1. Ge–H bond scission by NH2O⁻(aq) in the GeH(GeH3)2-H cluster model of germanium, 3 further explicit waters, etchant at 1 mol/L, associative path: ωB97M-V/C-PCM//B3LYP-D4 (remark: this method missed its lab check; no saddle was found, so a constrained structure stands in for it) Gibbs free energy change at 25 °C from the separated reactants to transition state 1 (Ge-O bond-forming step) 62.1 kJ mol⁻¹
2. H3PO4 attack on a SiF3-OSi(OH)3 cluster representing SiO2 with Si–O bond rupture in aqueous medium, 1 further explicit water, etchant at 1 mol/L, associative path: ωB97M-V/C-PCM//B3LYP-D4 (remark: this method missed its lab check; no saddle was found, so a constrained structure stands in for it) Gibbs free energy change at 25 °C from the separated reactants to transition state 1 (Si-O bond-forming step) 20.1 kJ mol⁻¹